{"compound": "a free-standing (001) film of 6 cation layers cut from β (C2/m) Ga2O3", "system": "indexed on a 12.2 × 3.0 × 5.8 Å cell, 2×1 cell, with 1 × (O replaced by 2 Cl) on each face per 37 Å² cell", "method": "r²SCAN+rVV10", "remark": "not checked against measurements; rough", "triplet energy relative to the singlet [eV]": 4.0}